monoclinic copper indium aluminum selenide CuInAl4Se8 (C2, #5), at 300 K; r²SCAN; median free path of the heat carriers: 130 nm; median heat-carrier speed: 2.3 km s⁻¹; median τ of heat-carrying phonons: 47 ps
orthorhombic calcium molybdenum oxide Ca2MoO4 (Pbca, #61), at 600 K; r2SCAN+U; median free path of the heat carriers: 13 nm; median heat-carrier speed: 3.3 km s⁻¹; median τ of heat-carrying phonons: 3.4 ps
tetragonal copper magnesium tin selenide Cu2MgSnSe4 (I-42m, #121), at 300 K; r²SCAN; median free path of the heat carriers: 170 nm; median heat-carrier speed: 2.1 km s⁻¹; median τ of heat-carrying phonons: 77 ps
rosiaite-type MnSb2O6, at 600 K; r2SCAN+U; median free path of the heat carriers: 18 nm; median heat-carrier speed: 3.0 km s⁻¹; median τ of heat-carrying phonons: 5.1 ps
tetragonal calcium lanthanum aluminum oxide CaLaAlO4 (I4mm, #107), at 600 K; r²SCAN; median free path of the heat carriers: 7.0 nm; median heat-carrier speed: 3.9 km s⁻¹; median τ of heat-carrying phonons: 2.1 ps
rhombohedral zinc nickel iridium oxide ZnNi2IrO6 (R3, #146), at 600 K; r2SCAN+U; median free path of the heat carriers: 21 nm; median heat-carrier speed: 3.0 km s⁻¹; median τ of heat-carrying phonons: 6.1 ps
monoclinic YPO4 (P21/c, #14), at 300 K; r²SCAN; median free path of the heat carriers: 16 nm; median heat-carrier speed: 3.2 km s⁻¹; median τ of heat-carrying phonons: 4.4 ps
tetragonal yttrium scandium vanadium oxide YScV2O8 (I-4m2, #119), at 300 K; r²SCAN; median free path of the heat carriers: 5.0 nm; median heat-carrier speed: 3.0 km s⁻¹; median τ of heat-carrying phonons: 1.4 ps